Computed values

With HSE06 hybrid DFT, we obtain for CuGaSnS4 in I-4 an energy of formation of -0.58 eV per atom. With r²SCAN+U, we obtain for V₂Ga₄O₉ in C2/c, #15 an energy of formation of -2.26 eV per atom. With r2SCAN meta-GGA, we obtain for Sn(SeO₃)₂ (stannic selenite) in P2₁/c, #14 an energy of formation of -1.14 eV per atom. Calculations on Ca₃SrO₄ in C2/m, #12 with r2SCAN meta-GGA yield an energy of formation of -3.13 eV per atom. With r2SCAN meta-GGA, we obtain for Sr2GeO4 in I4/mmm an energy of formation of -2.67 eV per atom. Calculations on Ti₃LiO₆ in C2/m, #12 with r2SCAN meta-GGA yield an energy of formation of -3.16 eV per atom. With r2SCAN meta-GGA, we obtain for Sn₄CuS₈ in F-43m, #216 an energy of formation of -0.46 eV per atom. With r²SCAN+U, we obtain for Cu3MgO4 in P42/m an energy of formation of -1.28 eV per atom. With r2SCAN meta-GGA, we obtain for ZrSc₄N₅ in I4/m, #87 an energy of formation of -2.17 eV per atom. With r2SCAN meta-GGA, we obtain for MoTa₄C₄ in I4/m, #87 an energy of formation of -0.62 eV per atom. With r2SCAN meta-GGA, we obtain for Zr₂BSb in P6₃/mmc, #194 an energy of formation of -0.77 eV per atom. With r2SCAN meta-GGA, we obtain for BeEr₆S₅ in C2/m, #12 an energy of formation of -1.90 eV per atom. As measured, S (β (monoclinic), P21/c) has a formation enthalpy of 0.3 kJ/mol. Calculations on cyclododecasulfur (elemental sulfur) with HSE06+D3 yield an energy of formation of 0.01 eV per atom. Measurements on SrTiO3 (Pm-3m) find a formation enthalpy of -1672.4 kJ/mol, or -3.4666 eV/atom (298 K). Calculations on cubic strontium titanium trioxide with r²SCAN+U yield an energy of formation of -3.46 eV per atom. Calculations on MoVHf in Imma, #74 with r2SCAN meta-GGA yield an energy of formation of -0.14 eV per atom. With r2SCAN meta-GGA, we obtain for SnBaNa₂S₄ in I-42m, #121 an energy of formation of -1.40 eV per atom. Calculations on Sn₇Fe₃ in Im-3m, #229 with r2SCAN meta-GGA yield an energy of formation of 0.23 eV per atom. Calculations on CaLa₂S₄ (calcium lanthanum sulphide) in I-42d, #122 with r²SCAN+rVV10 yield an energy of formation of -2.52 eV per atom. Calculations on Y2HfS5 in Pnma with r²SCAN+rVV10 yield an energy of formation of -2.21 eV per atom. With r2SCAN meta-GGA, we obtain for CdTi in P4/nmm, #129 an energy of formation of -0.07 eV per atom. Calculations on AgLaSb₂ in P4/nmm, #129 with r2SCAN meta-GGA yield an energy of formation of -0.85 eV per atom. Experimentally, CdTe (F-43m) has a formation enthalpy of -102.6 kJ/mol (298 K). With r²SCAN+rVV10, we obtain for cubic cadmium(II) telluride an energy of formation of -0.52 eV per atom. With HSE06+D3, we obtain for α-bismuth orthotantalate an energy of formation of -2.27 eV per atom. Calculations on MgB₇ (magnesium heptaboride) in Imma, #74 with r2SCAN meta-GGA yield an energy of formation of -0.16 eV per atom. Calculations on BeCu₂SiTe₄ in I-4, #82 with HSEsol yield an energy of formation of -0.28 eV per atom. Calculations on SbCl₂F in P2₁/c, #14 with r2SCAN meta-GGA yield an energy of formation of -1.51 eV per atom. Calculations on InRhSc₂ in P4/mmm, #123 with r²SCAN+rVV10 yield an energy of formation of -0.79 eV per atom. With r2SCAN meta-GGA, we obtain for Pr₄N₃ in R-3m, #166 an energy of formation of -1.32 eV per atom. With HSE06 hybrid DFT, we obtain for Nb₃K₂Br₉ in C2/m, #12 an energy of formation of -1.32 eV per atom. Calculations on Ga₉Pd₂Dy₃ in Immm, #71 with r2SCAN meta-GGA yield an energy of formation of -0.72 eV per atom. With r2SCAN meta-GGA, we obtain for NiTm₃Si₃ in C2/m, #12 an energy of formation of -0.89 eV per atom. Calculations on Ba₂CuAs₂O₈ in C2/m, #12 with r2SCAN meta-GGA yield an energy of formation of -2.04 eV per atom.